Simulation summary

When pseudobrookite Fe$_2$TiO$_5$ (temperature: 300, grain: 50) is calculated with Boltzmann equation in PBEsol, the mean width of the phonons, as a share of their frequency, at 300 K by the Boltzmann equation in PBEsol is 4.55 % and the share of the lattice thermal conductivity that is tunnelling between modes at 300 K by the Boltzmann equation in PBEsol is 11.97 %.